DFT results

[r²SCAN with spin–orbit coupling] CaCoGa (P4/nmm): magnetic anisotropy constant K = -0.17 MJ/m³, MCA energy = -0.063 meV per magnetic atom
[r2SCAN meta-GGA] Sr3La(CN2)2F5 (Cm): square root of the per-axis mean-square displacement (MSD) of Sr at 0 K = 0.041 angstrom, square root of the per-axis mean-square displacement (MSD) of La at 0 K = 0.033 angstrom, square root of the per-axis mean-square displacement (MSD) of C at 0 K = 0.060 angstrom, square root of the per-axis mean-square displacement (MSD) of N at 0 K = 0.071 angstrom, square root of the per-axis mean-square displacement (MSD) of F at 0 K = 0.062 angstrom
[r2SCAN meta-GGA] AuIr2La5 (I4/mcm), 197Au Mössbauer parameters: Mössbauer quadrupole splitting of gold = -1.09 mm/s, zz component of the Au electric-field-gradient tensor in its principal axis system = -10.3 ×10²¹ V/m², ηQ(Au) = 0.00
[r2SCAN meta-GGA] Au2CaPd5 (I4/mmm): Au quadrupolar coupling constant CQ (absolute value) = 299 MHz, highest zero-field quadrupole resonance frequency of the Au nuclei = 150 MHz
[r2SCAN meta-GGA] UO2Cl2 (Pnma), at 300 K: four-phonon share of heat-carrying phonon scattering in per cent = 13, coherences' conductivity κC as a percentage of total lattice thermal conductivity = 8
[r2SCAN meta-GGA] IrNiS4 (P21/c), 193Ir Mössbauer parameters: ηQ(Ir) = 0.98
[r2SCAN meta-GGA] CaNiN (P42/mmc): zz component of the Ca electric-field-gradient tensor in its principal axis system = -2.61 ×10²¹ V/m², ηQ(Ca) = 0.02, Ca quadrupolar coupling constant CQ (absolute value) = 2.58 MHz, highest zero-field quadrupole resonance frequency of the Ca nuclei = 0.552 MHz, zz component of the Ni electric-field-gradient tensor in its principal axis system = -2.59 ×10²¹ V/m², ηQ(Ni) = 0.14
[r2SCAN meta-GGA] Ca2Ir3O8 (R-3m), 193Ir Mössbauer spectrum: Mössbauer quadrupole splitting of iridium = 2.15 mm/s, zz component of the Ir electric-field-gradient tensor in its principal axis system = 13.9 ×10²¹ V/m², ηQ(Ir) = 0.15
[r2SCAN meta-GGA] film of CuTe on ZnO(000-1): γ_int = 0.81 J/m2
[r²SCAN with hybrid band edges] amorphous Ti1O1.45N0.36 on monolayer MoSe2 (remark: a learned potential made the glass; this method failed its lab check): CBO (Ti1O1.45N0.36 relative to MoSe2) = 0.023 eV
[r²SCAN with spin–orbit coupling] Ca2SrTe3 (P-3m1), valence-band holes: Seebeck coefficient α for a doping density of 1e+21/cm³ at 900 K = 69 uV/K
[r²SCAN+rVV10] monolayer MoSe2 on W(111): ΔE_vac on adding the sheet = 0.196 eV
[r²SCAN+U] BiMn2O6P (Pnma), at a temperature of 300 K: phonon thermal conductivity (κph) = 2.0 W m⁻¹ K⁻¹, monoisotopic lattice thermal conductivity = 2.0 W m⁻¹ K⁻¹, lattice thermal conductivity at a grain size of 100 nm = 1.7 W m⁻¹ K⁻¹, lattice thermal diffusivity αL = 0.86 mm²/s, Cv-weighted anharmonic phonon linewidth as % of frequency = 3.5
[r²SCAN with HSE06 band edges] scheelite-type potassium tetraoxotechnetate(VII) (I41/a), Mo dopant on a Tc site, optimal growth conditions for forming the defect (remark: further charges may be stable): charge-state +1 formation energy (EF at the VB maximum) = 0.20 eV
[r²SCAN+rVV10 with HSE06 band edges] Se8Sn3Te (R-3m), Te interstitial, optimal growth conditions for forming the defect (remark: further charges may be stable): charge-state +2 formation energy (EF at the VB maximum) = 0.49 eV, charge-state +1 formation energy (EF at the VB maximum) = 0.74 eV, charge-state 0 formation energy (EF at the VB maximum) = 1.04 eV
[r2SCAN meta-GGA] AsAu4Ca (F-43m): zz component of the Au electric-field-gradient tensor in its principal axis system = -28.6 ×10²¹ V/m², ηQ(Au) = 0.00, Au quadrupolar coupling constant CQ (absolute value) = 378 MHz, highest zero-field quadrupole resonance frequency of the Au nuclei = 189 MHz
[r²SCAN with HSE06 band edges] monoclinic aluminum orthoniobate (C2/m), Nb on the Al site (remark: further charges may be stable): number of singly occupied orbitals in the 0 charge state = 2
[r²SCAN with spin–orbit coupling] BCo3In (Pm-3m): orbital contribution to the Co magnetic moment with spins oriented along the c axis = 0.028 μ_B, orbital contribution to the B magnetic moment with spins oriented along the c axis = -0.003 μ_B, orbital contribution to the B magnetic moment with spins oriented along the a axis = 0.001 μ_B
[r2SCAN meta-GGA] cerium monophosphide (Cmmm): formation energy = -1.4 eV per atom
[r²SCAN+rVV10 and r²SCAN] GeKS4Tb (P21): effective mass of the electron polaron = 3.2 m_e, h⁺ polaron eff. mass = 2.0 m_e
[r²SCAN with spin–orbit coupling] FeGe2RhSr (I-4m2): orbital moment of Fe with magnetisation in the [0.08 0 1] direction = 0.042 μ_B, orbital moment of Fe with magnetisation in the [1 0 −0.01] direction = 0.069 μ_B
[r²SCAN with HSE06 band edges] BaO3Zn2 (Immm), F dopant on an O site, Wyckoff position 2c at (0.5, 0.5, 0) (remark: further charges may be stable): (+1/0) defect level above the top of the valence band = 3.14 eV
[r²SCAN with spin–orbit coupling] ordered Mg0.2Zn0.8S (P3m1), mobile electrons: Seebeck coefficient α for a doping density of 1e+18/cm³ at room temperature = -294 uV/K, Seebeck coefficient α for a doping density of 1e+19/cm³ at room temperature = -118 uV/K, Seebeck coefficient α for a doping density of 1e+20/cm³ at room temperature = -35 uV/K
[r2SCAN meta-GGA] Al2B2O7Sr (R-3c), at a temperature of 300 K: phonon thermal conductivity (κph) = 3.2 W m⁻¹ K⁻¹, monoisotopic lattice thermal conductivity = 3.2 W m⁻¹ K⁻¹, lattice thermal conductivity at a grain size of 100 nm = 2.9 W m⁻¹ K⁻¹, lattice thermal diffusivity αL = 1.7 mm²/s, Cv-weighted anharmonic phonon linewidth as % of frequency = 2.8